| compound | symmetry | system | theory | remark | result |
|---|---|---|---|---|---|
| Nb4Tl4O13(210) surface | F-43m, #216 | - | r²SCAN+rVV10 | - | surface energy 0.9 J/m2 |
| Ir3DyB2 | P6/mmm, #191 | - | DFT (r2SCAN) | - | formation energy -0.8 eV/atom |
| NaSn2Te3 | Pnma | - | r²SCAN+rVV10 | - | shear modulus 13 GPa; Young's modulus 33 GPa |
| In2BaTe2S2 | Cccm, #66 | - | r²SCAN+rVV10 | - | magnetic moment 0.0 μB/atom |
| Cd2CaTe3 | Cc, #9 | - | G0W0 with spin-orbit coupling | - | calculated band gap 2.4 eV |
| Pt4RbGe4(110) surface | I4/m, #87 | - | DFT (r2SCAN) | - | surface energy 0.8 J/m2 |
| TaBa2N3 | C2/c, #15 | - | hybrid DFT (HSE06) | - | calculated least direct gap 3.01 eV; calculated band gap with spin-orbit coupling 2.98 eV |
| In3GaP4 | P-43m | (331) surface | r²SCAN+rVV10 | may be polar | surface energy 1.1 J/m2 |
| dicalcium stannate | Pbam, #55 | - | G₀W₀@r²SCAN | - | calculated excess of the least direct gap over the band gap by G0W0, before the exciton 0.04 eV |
| Ti2NbPd | Fm-3m | (110) surface, slab: large | RPBE | - | adsorption energy of H by RPBE -0.85 eV; adsorption energy of N by RPBE -2.15 eV; adsorption energy of H less that of N by RPBE 1.304 eV |
| TaGa3 | I4/mmm | (001) surface | DFT (r2SCAN) | - | surface energy 1.4 J/m2 |
| TcTa8Ga7F48 | P1, #1 | - | DFT (r2SCAN) | - | volume 17 Å³/atom |